Simulation summary

r²SCAN run on Ir5AuZn6 (space group Immm, #71), 193Ir Mössbauer parameters finished: average isomer shift relative to Ir metal = -1.28 mm/s
r2SCAN+rVV10 run on CuAlIBr3 (space group P1, #1) finished: mean energy of the filled bromine 4p states measured from the valence band edge = -3.38 eV